Computed values

Calculations on the (100) face of tetragonal Sc2BiO in P4/nmm (t_film = 10.5 Å) with HSEsol yield an electronic DOS in a window of about ±0.2 eV centered on the Fermi energy of 0.392 states/eV per atom.
With HSE12s, we obtain for FeCoPt in I4mm a magnetic moment of 1.94 μB per atom.
With r²SCAN, we obtain for neutral antisite vanadium on the Li sublattice (site 5 of 5) in monoclinic Li3VF6 in C2/c (60-site supercell, all Δμ = 0 relative to the elemental phases) a formation energy E_f of 1.82 eV.
Calculations on monoclinic Sc6As4TeS in C2/m with PET-MAD-S 1.6 (machine-learned potential) yield a heat of formation of -1.66 eV/atom.
With EAM (force field), we obtain for the (100) face of tetragonal Ti2Co2Pd in P4/mbm (t_film = 6.7 Å) a γ_surf of 1.59 J m⁻².
Calculations on the (100) face of orthorhombic Ca2Pd2Ag in Immm (t_film = 8.9 Å) with r²SCAN yield a work function φ of 3.24 eV.
Calculations on Bi substituting for Se (next to 3 Ta) in HfTaS2Se2 in Cm (1 in 12) with r2SCAN+D3(BJ) yield a ΔE_sub of 2.20 eV.
Calculations on a two-dimensional (2D) nanosheet of monoclinic NbSe2I2 in C2/m (1L nanosheet) with rev-vdW-DF2 yield an ionization energy of 5.35 eV.
Calculations on the (001) face of orthorhombic NaLiTe in Pnma (t_film = 8.3 Å) with vdW-DF2 yield an ionization energy of 3.96 eV.
Calculations on orthorhombic Zr2Ru3NiSi3 in Amm2 with LDA yield an electronic DOS in a window of about ±0.4 eV centered on the Fermi energy of 0.623 states/eV per atom.
Calculations on Cd substituting for In (site 1 of 2) in In2Al4N3P3 in P1 (1 in 4) with HSE06 yield a ΔE_sub of 0.27 eV.
Calculations on the (100) surface of Cs2CuAuCl2Br4 in I4/mmm (7.5 Å film) with HSEsol yield a theoretical Eg^dir of 2.045 eV.
Calculations on triclinic In5SnSb3Te in P1 with PBE0-1/3 yield a theoretical largest eigenvalue gap in the neighborhood of the Fermi level of 1.368 eV and a theoretical energy gap between occupied and unoccupied states of 1.368 eV.
Calculations on KNaBeGeCl6 in R3 with PBEsol (remark: doubtful) yield a c of 20.46 Å.
Calculations on the (100) face of tetragonal Zr2AgAl2 in P4/mbm (t_film = 16.6 Å) with vdW-DF3-opt2 yield a work function φ of 3.97 eV.
Calculations on Sr3LaTaAl3O12 in Amm2 with r2SCAN+SOC yield an electronic DOS in a window of about ±0.4 eV centered on the Fermi energy of 0.429 states/eV per atom.
With MACE-MPA-0 (machine-learned potential), we obtain for the Hf_Fe defect in tetragonal FePt3 in P4/mmm (1 out of 8) a ΔE_sub of -3.34 eV.
Calculations on the (11-20) surface of SrPb2Te3 in P-3m1 (11.5 Å film) with HISS yield an ionization energy of 4.84 eV.
With PBEsol, we obtain for trigonal Nd2CN2O2 in P-3m1 a magnetic moment of 0.86 μB per atom.
Calculations on tetragonal Sr2Au3Al4Sb in P-4m2 with HSE06 yield an electronic DOS in a window of about ±0.4 eV centered on the Fermi energy of 0.361 states/eV per atom.
Calculations on the (100) face of orthorhombic TiNb5 in Cmmm (t_film = 4.6 Å) with HSE06 yield a work function φ of 4.45 eV.
With MACE-MPA-0 (machine-learned potential), we obtain for the Cr_V defect in rhombohedral Zr2TiVN4 in R3m (1 out of 4) a ΔE_sub of 1.19 eV.
With r²SCAN, we obtain for the Fe_Co defect (site 4 of 8) in trigonal Co4NiCu in P3m1 (dopant: Fe, 12.5%) an electronic DOS in a window of about ±0.4 eV centered on the Fermi energy of 0.751 states/eV per atom, a spin polarization around the Fermi energy of -64.08 %, a total spin magnetic moment of the cell of 16.39 μB and a largest single-site spin moment (m_max) of 2.802 μB.
Calculations on the (101) face of low cristobalite (SiO2) (t_film = 4.1 Å) with PBEsol yield a γ_surf of 0.53 J m⁻². As measured, SiO2 (phase not stated) has a mean surface energy of 0.307 J/m² (silica).
Calculations on the Te_Se defect in rock-salt ScSe in Fm-3m (1 out of 16) with PBEsol yield a ΔE_sub of 1.21 eV.
Calculations on orthorhombic TaMoRuCo5 in Amm2 with SOGGA yield a V/N of 11.7 Å3/atom.
With PET-OMAD-S (machine-learned potential), we obtain for rhombohedral LiSn3BiTe5 in R3m (remark: without LO-TO splitting) an ω_max(Γ) of 233 cm-1.
With PBEsol, we obtain for tetragonal ZnAlGaSiAs4 in I-4 a V/N of 22.1 Å3/atom.
Calculations on Sc5AgS8 in F-43m with HSE06 yield a theoretical Eg of 2.45 eV.
Calculations on monoclinic Nb3Te5Se in Cm with r2SCAN+D3(BJ) yield an electronic DOS in a window of about ±0.4 eV centered on the Fermi energy of 0.743 states/eV per atom and a ΔE_mix vs. R3m NbSe2 and R3m NbTe2 of 6.905 meV atom⁻¹.
Calculations on the (0001) face of rhombohedral Au2CuZn4 in R-3m (t_film = 20.4 Å) with HSE06 yield an electronic DOS in a window of about ±0.2 eV centered on the Fermi energy of 0.223 states/eV per atom.
With MACE-MPA-0 (machine-learned potential), we obtain for trigonal PtNi3Al6 in P3m1 a lowest zone-centre optic mode frequency (negative when imaginary) of 87.67 cm-1.